{"compound": "SiHI3 adsorbed on Mo/Si-terminated tetragonal MoSi2(110)", "method": "rev-vdW-DF2", "remark": "some starts fell apart, so it may be short-lived", "shortest bond from adsorbate I to surface Mo [Å]": 2.85, "shortest bond from adsorbate Si to surface Si [Å]": 2.51, "longest I-Si bond length within the adsorbate [Å]": 2.70, "Si-H bond length within the adsorbate [Å]": 1.50}